Zn2GeAs4 in Pnma by DFT-r2SCAN => ∂Eg/∂p 2.4 meV/GPa, calculated bandgap volume deformation potential αV -0.14 eV, calculated logarithmic volume derivative of the minimum direct bandgap -1.41 eV, incompressibility K 58.7 GPa